Simulation summary

| formula | symmetry | case | functional | remark | result | expt. |
|---|---|---|---|---|---|---|
| Pb6SSe2Te3 | #156 | - | PET-OMat-S (machine-learned potential) | doubtful: it relaxed to a cell whose proportions differ from the given one's by over 8% | formation energy -0.3 eV per atom | - |
| Al5Co3 | #6 | -1% (001) biaxial strain | PBEsol | - | volume 12 Å³ per atom | - |
| Ba2NbO6Ti | #123 | uniaxial strain ∥ [100]: -2% | PBE | - | density of states at the Fermi level 0.209 states/eV per atom; energy relative to the unstrained cell 4.753 meV/atom; uniaxial stress, positive in tension -5.542 GPa | - |
| HfMo2 | #227 | - | LDA | - | calculated band gap 0.0 eV | HfMo2 (Laves): band gap = 0 eV (a metal, no gap) |